Calculated properties

an excess Rh atom in non-crystalline TiSi2O6 (+1 charge state, Fermi level at the middle of the gap, averaged over supercells using the most stable site in each) was studied in DFT-r2SCAN (remark: not checked against measurements; a learned potential made the glass; the glass settled further in some cells), where its solution energy referenced to bulk Rh equals 1.78 eV and its E_sol vs. isolated Rh atom equals -3.62 eV.

The Bi_N defect in tetragonal AlTiN2 (space group #141) (atomically ordered alloy) was studied in PBEsol on r2SCAN geometries (remark: not checked against measurements), where its defect formation energy of dissolved Bi, chemical potentials set by bulk Bi and N2 equals 14.17 eV.

Within RPBE on r2SCAN geometries, an excess La atom in non-crystalline Ti47N33O20 (largest interstitial voids as initial sites, relaxed, arithmetic mean over sites) (remark: not checked against measurements; a learned potential made the glass; the glass settled further at some sites) is found to have a solution energy referenced to bulk La of -0.66 eV.

an excess Li atom in non-crystalline Ta39Al14N47 (largest interstitial voids as initial sites, relaxed, arithmetic mean over sites) was studied in DFT-r2SCAN (remark: not checked against measurements; a learned potential made the glass), where its solution energy referenced to bulk Li equals -0.30 eV.

Within r2SCAN+rVV10 on rescaled r2SCAN geometries, the V_Nb–B complex in tetragonal Nb4N3 (space group #139) (B at V_Nb, lowest-energy of the inequivalent Nb sites, CN = 5 Nb, E_f of V_Nb included, μ_B from B2H6 releasing H2, μ_Nb from pure Nb) (remark: not checked against measurements; a site further from the vacancy may bind it more) is found to have a dissolution energy neglecting zero-point vibrations of 1.03 eV and a ΔE_sol (with r2SCAN ZPE correction) of 0.70 eV.

The Ti_Si defect in cubic Mo3Si (trimolybdenum silicide) (space group #223) (rich limits from the elemental reference phases or the onset of spontaneous vacancy formation, neglecting secondary compound phases) was studied in RPBE on r2SCAN geometries (remark: not checked against measurements), where its solution energy of Ti under Mo-rich conditions, relative to bulk Ti equals -0.04 eV and its solution energy of Ti under Si-rich conditions, relative to bulk Ti equals 1.18 eV.

Within rev-vdW-DF2 on r2SCAN+rVV10 geometries, one H2 molecule in amorphous HfAl2O5 (at one cell's lowest site, centred 2.29 Å from the nearest atom of the undisturbed glass, closest contact H to O 2.01 Å) (remark: not checked against measurements; a learned potential made the glass; for the intact gas, which may also react with the glass) is found to have a solution energy (relative to the free gas, negative if bound) of 0.41 eV.

Within optB86b-vdW on r2SCAN geometries, Si on Ta's site in TaN (space group P-62m) (the lowest of the inequivalent sites, rich limits set by the pure elements or spontaneous vacancies, ignoring other compounds) (remark: not checked against measurements; may not be converged with the cell's size) is found to have a solution energy of Si under Ta-rich conditions, relative to bulk Si of 2.65 eV and a solution energy of Si under N-rich conditions, relative to bulk Si of -0.03 eV.

Within RPBE on r2SCAN geometries, the Au_C defect in trigonal W2C (tungsten hemicarbide) (space group #162) (most stable of the symmetry-inequivalent sites, chemical-potential limits from the pure elements or the onset of spontaneous vacancies, other compounds neglected) (remark: not checked against measurements) is found to have a solution energy of Au under W-rich conditions, relative to bulk Au of 5.89 eV and a solution energy of Au under C-rich conditions, relative to bulk Au of 5.99 eV.

Within RPBE on r2SCAN geometries, an excess Pd atom in non-crystalline MoN (largest interstitial voids as initial sites, relaxed, arithmetic mean over sites) (remark: not checked against measurements; a learned potential made the glass; an estimate, as the glass settled further at some sites; the glass settled further at some sites) is found to have a solution energy referenced to bulk Pd of 1.16 eV.

an extra Rh atom in amorphous Hf2Si2O5N2 (charge 0, mean over cells' lowest sites) was studied in DFT-r2SCAN (remark: not checked against measurements; a learned potential made the glass), where its solution energy referenced to bulk Rh equals 2.04 eV and its E_sol vs. isolated Rh atom equals -3.36 eV.

Interstitial S in TaSi2 (space group P6222) (most stable site, S takes a site of Si and pushes that atom out, S next to 3 Si and 4 Ta, host Si displaced off the lattice sites, S taken from S2 gas) was studied in DFT-r2SCAN (remark: not checked against measurements), where its dissolution energy neglecting zero-point vibrations equals 4.62 eV and its solution energy E_sol including zero-point energy equals 4.66 eV.

Within rev-vdW-DF2 on r2SCAN+rVV10 geometries, one Kr atom in organosilicate glass (SiCOH) with one methyl group to each Si (modelled as Si22C22O33H66) (at one cell's lowest site, centred 2.64 Å from the nearest atom of the undisturbed glass, closest contact Kr to H 2.80 Å) (remark: not checked against measurements; the glass is a bond-switching model) is found to have a solution energy (relative to the free gas, negative if bound) of -0.18 eV.

an extra Au atom in hydrogenated amorphous silicon carbonitride (SiCN:H) with 39% H (charge 0, mean over cells' lowest sites) was studied in HSE06 on r2SCAN geometries (remark: not checked against measurements; the glass is a bond-switching model; charge or spin leaves the guest in some cells), where its E_sol vs. isolated Au atom equals -0.96 eV.

interstitial Rh in OH-containing a-SiO2 at one OH group per six Si (-1 charge state, Fermi level at the middle of the gap, averaged over supercells using the most stable site in each) was studied in PBEsol on r2SCAN geometries (remark: not checked against measurements; the glass is a bond-switching model; the glass settled further in some cells), where its solution energy referenced to bulk Rh equals 4.66 eV and its E_sol vs. isolated Rh atom equals -2.01 eV.

Within DFT-r2SCAN, an excess Sn atom in non-crystalline Ta3N5 (+3 charge state, Fermi level at the middle of the gap, averaged over supercells using the most stable site in each) (remark: not checked against measurements; a learned potential made the glass; charge or spin leaves the guest in some cells) is found to have a solution energy referenced to bulk Sn of -0.78 eV and an E_sol vs. isolated Sn atom of -3.91 eV.

Within PBEsol on r2SCAN geometries, the Fe_Mo defect in tetragonal MoSi2 (moly disilicide) (space group #139) (remark: not checked against measurements; may not be converged with the cell's size) is found to have a dissolution energy of Fe with elemental bulk Fe and Mo as reference states of 1.34 eV.

Within r2SCAN+rVV10 on r2SCAN geometries, an extra Al atom in amorphous La2Hf2O7 (charge +3, Fermi level at mid-gap, mean over cells' lowest sites) (remark: not checked against measurements; a learned potential made the glass) is found to have a solution energy referenced to bulk Al of -3.77 eV and an E_sol vs. isolated Al atom of -7.50 eV.

Within rev-vdW-DF2 on r2SCAN+rVV10 geometries, one H2O molecule in glassy GeSe2 (energetically preferred site in one glass model, centered 3.13 Å from the nearest atom of the unperturbed network, closest approach H–Se at 2.61 Å) (remark: not checked against measurements; a learned potential made the glass) is found to have a solution energy (relative to the free gas, negative if bound) of -0.50 eV.

Within DFT-r2SCAN, an excess Rh atom in non-crystalline SrTiO3 (defect charge 0, energetically preferred site of each cell, arithmetic mean over cells) (remark: not checked against measurements; a learned potential made the glass) is found to have a solution energy referenced to bulk Rh of 2.51 eV and an E_sol vs. isolated Rh atom of -2.90 eV.

Within PBEsol on r2SCAN geometries, Nb on Zr's site in ZrN (space group Fm-3m) (rich limits set by the pure elements or spontaneous vacancies, ignoring other compounds) (remark: not checked against measurements) is found to have a solution energy of Nb under Zr-rich conditions, relative to bulk Nb of 1.05 eV and a solution energy of Nb under N-rich conditions, relative to bulk Nb of -1.92 eV.

Within r2SCAN on r2SCAN+rVV10 geometries, one Ne atom in glassy SnO2 (energetically preferred site in one glass model, centered 2.38 Å from the nearest atom of the unperturbed network, closest approach Ne–O at 2.49 Å) (remark: not checked against measurements; a learned potential made the glass) is found to have a solution energy (relative to the free gas, negative if bound) of 0.30 eV.

Within DFT-r2SCAN, Zn on Ti's site in Ti3SiC2 (space group P63/mmc) (the lowest of the inequivalent sites) (remark: not checked against measurements) is found to have a dissolution energy of Zn with elemental bulk Zn and Ti as reference states of 3.78 eV.

Within optB86b-vdW on r2SCAN geometries, K on Si's site in NiSi (space group Pnma) (rich limits set by the pure elements or spontaneous vacancies, ignoring other compounds) (remark: not checked against measurements) is found to have a solution energy of K under Ni-rich conditions, relative to bulk K of 3.30 eV and a solution energy of K under Si-rich conditions, relative to bulk K of 4.28 eV.

Within PBEsol on r2SCAN geometries, an excess Mo atom in non-crystalline Ge2As3Se5 (+3 charge state, Fermi level at the middle of the gap, averaged over supercells using the most stable site in each) (remark: not checked against measurements; a learned potential made the glass; the guest binds to a flaw of the glass in some cells; this method may prefer other sites) is found to have a solution energy referenced to bulk Mo of 1.94 eV and an E_sol vs. isolated Mo atom of -5.18 eV.

The La_Al defect in tetragonal CuAl2 (copper dialuminide) (space group #140) was studied in optB86b-vdW on r2SCAN geometries (remark: not checked against measurements), where its dissolution energy of La with elemental bulk La and Al as reference states equals -0.09 eV.

The Ni_Al defect in cubic AlSc (space group #221) was studied in PBEsol on r2SCAN geometries (remark: not checked against measurements), where its dissolution energy of Ni with elemental bulk Ni and Al as reference states equals 0.31 eV.

The Sc_W defect in tetragonal WSi2 (tungsten silicide) (space group #139) (rich limits from the elemental reference phases or the onset of spontaneous vacancy formation, neglecting secondary compound phases) was studied in DFT-r2SCAN (remark: not checked against measurements; may not be converged with the cell's size), where its solution energy of Sc under W-rich conditions, relative to bulk Sc equals 1.10 eV and its solution energy of Sc under Si-rich conditions, relative to bulk Sc equals 0.17 eV.

Within optB86b-vdW on r2SCAN geometries, the Ge_Ti defect in cubic TiRu (space group #221) (rich limits from the elemental reference phases or the onset of spontaneous vacancy formation, neglecting secondary compound phases) (remark: not checked against measurements) is found to have a solution energy of Ge under Ru-rich conditions, relative to bulk Ge of -1.11 eV and a solution energy of Ge under Ti-rich conditions, relative to bulk Ge of 0.42 eV.

Within PBEsol on r2SCAN geometries, an excess Ru atom in non-crystalline TeO2 (-1 charge state, Fermi level at the middle of the gap, averaged over supercells using the most stable site in each) (remark: not checked against measurements; a learned potential made the glass) is found to have a solution energy referenced to bulk Ru of 2.01 eV and an E_sol vs. isolated Ru atom of -5.76 eV.

The Ir_Al defect in cubic AuAl2 (gold dialuminide) (space group #225) was studied in DFT-r2SCAN (remark: not checked against measurements), where its dissolution energy of Ir with elemental bulk Ir and Al as reference states equals 1.72 eV.

The Ta_i defect in cubic Ni3Si (trinickel silicide) (space group #221) was studied in PBEsol on r2SCAN geometries (remark: not checked against measurements; a lower, disordered structure isn't counted; it pushes an atom of Ni off its site), where its solution energy of Ta relative to bulk Ta equals 4.08 eV.